Formula  Symmetry  Method  Formation energy [eV/atom]
Sm₂Mn₃O₈ (samarium manganese oxide)  No. 12  r2SCAN+U  -2.7